SrLu2Ga2OS6 (P312), (2-1-11) surface; r2SCAN+rVV10; E_surf: 0.64 J/m2
Y-Pt compound YPt (P6_3/mmc); DFT-PBEsol; mean atomic volume: 22.9 Å³ per atom
Ca2TeSe (Fd-3m); r2SCAN+rVV10; enthalpy of formation: -2.11 eV per atom
GaAl3Ge4As4O24 (P-3); r2SCAN+rVV10; shear modulus G: 137 GPa; E: 344 GPa